With DFT-r2SCAN, we obtain for HfPt2 in Cmcm a shear modulus of 61.1 GPa, a Young's modulus of 167 GPa, a Poisson ratio of 0.37, a density of 18.3 g/cm³, a hydrostatic bulk modulus of 213 GPa and a universal anisotropy index of 1.0.

Calculations on Ga6ZrSc in #123 with DFT-r2SCAN yield an absorption of a small sphere in water (400 to 700 nm) of 11 μm²/μm³ and an absorption of a small sphere in water (700 to 1350 nm) of 4.7 μm²/μm³.

With DFT-r2SCAN, we obtain for Ba2Mg12Al5 in R-3m a shear modulus of 30.8 GPa, a Young's modulus of 73.4 GPa, a Poisson ratio of 0.19, a density of 2.56 g/cm³, a hydrostatic bulk modulus of 39.6 GPa and a universal anisotropy index of 0.03.

Calculations on CuSb2F8 in #12 with r2SCAN+rVV10 yield an electron mass (at 4° from c) of 12 m_e, an electron mass (along b) of 17 m_e and an electron mass (at 4° from the normal to the bc plane) of 36 m_e.

With r2SCAN+U+rVV10, we obtain for CsHgVBr6 in C2 a sizes of spin moments (with spin-orbit coupling, V) of 1.84 μB.

With r2SCAN+rVV10, we obtain for Tl2SbCl3F2 in P-1 an energy above hull of 5 meV/atom, a cohesive energy of 3.29 eV/atom, a density of 5.73 g/cm³ and a formation energy with spin-orbit coupling of -1.581 eV/atom.

With DFT-r2SCAN, we obtain for NdPt in Pnma a states at Fermi level with spin-orbit coupling of 0.55 per eV per atom.

With DFT-r2SCAN, we obtain for W2Ni3Si in P63/mmc a bulk modulus of 288 GPa.

With DFT-r2SCAN, we obtain for MgCa2SrF8 in #10 a hole mass (at 10° from c) of 5.4 m_e, a hole mass (along b) of 8.2 m_e and a hole mass (at 10° from the normal to the bc plane) of 18 m_e.

With DFT-r2SCAN, we obtain for Zn2Y5Te in #140 a states at the Fermi level per eV per atom of its element (Y 4d) of 0.84, a states at the Fermi level per eV per atom of its element (Zn 3d) of 0.017, a states at the Fermi level per eV per atom of its element (Te 5s) of 0.010 and a states at the Fermi level per eV per atom of its element (Te 5p) of 0.050.

With DFT-r2SCAN, we obtain for InAg5Ca6 in #65 a nearest neighbours (Ca–Ag) of 3.15 Å and a nearest neighbours (Ca–In) of 3.24 Å.

With r2SCAN+rVV10, we obtain for C8H9NO9Zn in #2 a nearest neighbours (H–O) of 0.97 Å, a nearest neighbours (H–C) of 1.08 Å, a nearest neighbours (N–O) of 1.22 Å, a nearest neighbours (C–O) of 1.24 Å, a nearest neighbours (C–C) of 1.38 Å and a nearest neighbours (Zn–O) of 2.02 Å.

Calculations on Ba3WO5Br2 in Cmcm with DFT-r2SCAN yield a mean Bader basin volume (Ba) of 25.9 Å³, a mean Bader basin volume (W) of 10.1 Å³, a mean Bader basin volume (O) of 16.0 Å³ and a mean Bader basin volume (Br) of 37.9 Å³.

With DFT-r2SCAN, we obtain for Al3Au2RhHf3 in #189 a mean interband ε2 from 800 to 2500 nm of 31.

Calculations on PaScCa2S6 in #14 with DFT-r2SCAN yield a mean Bader basin volume (Ca) of 13.9 Å³, a mean Bader basin volume (Sc) of 10.1 Å³, a mean Bader basin volume (Pa) of 18.4 Å³ and a mean Bader basin volume (S) of 29.5 Å³.

Calculations on Li3Co3CrO8 in C2/m with r2SCAN+U yield a nearest neighbours (Co–O) of 1.89 Å, a nearest neighbours (Cr–O) of 1.90 Å and a nearest neighbours (Li–O) of 2.07 Å.

With DFT-r2SCAN, we obtain for NpNa2O2Cl4 in #12 an electron density of states mass of 13 m_e, an effective density of conduction states at 300 K of 1.2e+21 per cm³, a distance to the next conduction band of its spin of 0.01 eV, a distance to the conduction bottom of the other spin of 0.50 eV, a hole density of states mass of 27 m_e and an effective density of valence states at 300 K of 3.6e+21 per cm³.

Calculations on InIr2Mg8 in #8 with DFT-r2SCAN yield a wavelength (dip in reflectance) of 560 nm and a reflectance (dip in reflectance) of 60 %.

With DFT-r2SCAN, we obtain for V2CeSrO8 in #119 a bulk over shear modulus of 2.98, a longitudinal sound speed of 6.11 km/s, a transverse sound speed of 2.94 km/s, a mean sound speed of 3.31 km/s, a Debye temperature of 404 K and a minimum lattice thermal conductivity of 1.1 W/(m K).

With DFT-r2SCAN, we obtain for Fe2TiB4 in #71 a bulk modulus of 216 GPa.

Calculations on SrIrIn4 in Pmma with DFT-r2SCAN yield an absorption of a small sphere in water (400 to 700 nm) of 13 μm²/μm³ and an absorption of a small sphere in water (700 to 1350 nm) of 3.3 μm²/μm³.

Calculations on NbTi3C2P2 in #156 with DFT-r2SCAN yield a resistivity times mean free path along worst axis of 24.2 ×10⁻¹⁶ Ω m².

With DFT-r2SCAN, we obtain for PdIrGe2 in #26 a nearest neighbours (Ir–Ge) of 2.47 Å and a nearest neighbours (Pd–Ge) of 2.48 Å.

Calculations on NpPbNa2O6 in #14 with DFT-r2SCAN yield an energy above hull of 26 meV/atom, a cohesive energy of 4.78 eV/atom, a density of 7.29 g/cm³ and a formation energy with spin-orbit coupling of -2.141 eV/atom.

Calculations on ZrSb in #198 with DFT-r2SCAN yield a shear modulus of 60.2 GPa, a Young's modulus of 153 GPa, a Poisson ratio of 0.27, a density of 7.75 g/cm³, a hydrostatic bulk modulus of 110 GPa and a universal anisotropy index of 0.23.

With DFT-HSE06, we obtain for YK3F7 in #8 a calculated gap of one spin of 8.98 eV.

Calculations on InCe2Rb3Se6 in #12 with r2SCAN+rVV10 shifted to the HSE06 gap yield a refractive index at 589 nm (perpendicular to the ab plane) of 2.13, a refractive index at 589 nm (along a) of 2.27 and a refractive index at 589 nm (along b) of 2.27.

With r2SCAN+rVV10, we obtain for RuCs2Cl4F2 in #139 a nearest neighbours (Ru–F) of 1.89 Å, a nearest neighbours (Ru–Cl) of 2.35 Å and a nearest neighbours (Cs–Cl) of 3.52 Å.

Calculations on BiRh4Sr2As3 in #115 with DFT-r2SCAN yield a mean Bader charge (Sr) of 1.40 e, a mean Bader charge (Rh) of -0.51 e, a mean Bader charge (Bi) of 0.29 e and a mean Bader charge (As) of -0.35 e.

Calculations on Co2Hf3 in #12 with DFT-r2SCAN yield a states at the Fermi level per eV per atom of its element (Hf 5d) of 0.67 and a states at the Fermi level per eV per atom of its element (Co 3d) of 0.40.

Calculations on V2MgSr3O9 in #164 with r2SCAN shifted to the HSE06 gap yield a calculated onset above band gap of 0.29 eV, an onset of direct absorption at 10 per μm of 2.94 eV, a direct absorption at 589 nm of 0.00 per μm and an efficiency of an ideal solar cell 0.5 μm thick by direct absorption of 5.6 %.

Calculations on Sn4Ir6La in #187 with DFT-r2SCAN yield a permittivity at 633 nm (ε1) of 4.9 and a permittivity at 633 nm (ε2) of 23.